amorphous Y66Zr18Si9Hf7 oxide; r2SCAN+rVV10 (remark: a learned potential made the glass); electronic dielectric constant 3.92; static dielectric constant 18.1
amorphous SiO2–La2O3 (87 mol% SiO2, 13 mol% La2O3); r2SCAN+rVV10 (remark: a learned potential made the glass); electronic dielectric constant 2.63; static dielectric constant 7.73